HfAg3 in P63/mmc | DFT-PBEsol | atomic volume 18 A^3/atom